Calculated properties

Compound  Symmetry  Case  Functional  Remark  Surface formation energy [J/m²]
orthorhombic Ge$_{4}$TeSe$_{3}$  No. 31  (310) facet  r²SCAN+rVV10  -  0.34
orthorhombic GaY$_{3}$S$_{2}$  No. 71  (103) facet  r2SCAN  -  0.84
tetragonal Hf$_{4}$CN  No. 109  (310) facet  r2SCAN  -  2.33
rhombohedral AlPd$_{3}$Ca$_{2}$  No. 166  (01$\bar{1}$2) facet  r2SCAN  -  1.08
orthorhombic CuRhZr  No. 63  (001) facet  r2SCAN  -  1.89
tetragonal Ga$_{7}$PdBa$_{2}$  No. 99  (113) facet  r2SCAN  -  0.81
rhombohedral CdAg$_{6}$  No. 148  (40$\bar{4}$1) facet  r2SCAN  -  0.98
rhombohedral Sb$_{2}$Se$_{2}$S  No. 166  (0001) facet  r²SCAN+D4  -  0.13
B2 AlGd  -  (211) facet  r2SCAN  -  1.21
monoclinic Sn$_{4}$Au$_{2}$Pt  No. 12  (40$\bar{1}$) facet  r²SCAN+rVV10  -  0.98
ScHf3  Cmcm  (201) surface  r2SCAN  -  2.06
CdIn4Sb4Se  R3m  (10-11) surface  r²SCAN+rVV10  -  0.64
trigonal Sn$_{2}$Bi$_{2}$Te$_{5}$  No. 164  (0001) facet  r²SCAN+rVV10  -  0.15
Cu2B2TeS3  C2  (11-1) surface  r2SCAN  -  0.23
orthorhombic CoFeZr  No. 74  (013) facet  r2SCAN  -  2.28
Li2CaSiO4  I-42m  (114) surface  r2SCAN  -  1.30
orthorhombic CuPdHf$_{4}$  No. 65  (100) facet  PBEsol  -  2.06
galena (PbS)  No. 225  (110) facet  r²SCAN+rVV10  -  0.47
hexagonal Ga$_{2}$Fe$_{6}$B  No. 189  (11$\bar{2}$1) facet  r2SCAN  -  2.05
tetragonal Zn$_{2}$CdMgTe$_{4}$  No. 121  (001) facet  r2SCAN  -  0.37
orthorhombic perovskite ZrCaS$_{3}$  -  (100) facet  r²SCAN+rVV10  -  0.83
Sr6MgSn(BO3)6  R-3  (3-2-12) surface  r2SCAN  -  0.86
hexagonal Dy  No. 194  (20$\bar{2}$1) facet  r²SCAN+rVV10  -  1.27
tetragonal MgCu$_{2}$GeTe$_{4}$  No. 82  (114) facet  r2SCAN  may be polar  0.43
rhombohedral As$_{2}$Te$_{2}$Se  No. 166  (0001) facet  r²SCAN+D4  -  0.14
tetragonal InAgTi$_{4}$  No. 123  (102) facet  r2SCAN  -  1.80
orthorhombic CuTi$_{4}$O$_{2}$  No. 63  (011) facet  r2SCAN  -  2.01
orthorhombic OsNbB  No. 55  (110) facet  r2SCAN  -  3.28
Nb6Co16Si7  Fm-3m  (111) surface  r2SCAN  -  2.68
orthorhombic MnBa$_{2}$Te$_{3}$  No. 62  (100) facet  r2SCAN  -  0.45
BaLa2O4  Cmce  (100) surface  r2SCAN  -  0.39
rhombohedral LiGe$_{3}$SbTe$_{5}$  No. 160  (10$\bar{1}$7) facet  r²SCAN+rVV10  perhaps lowered by a distortion  0.39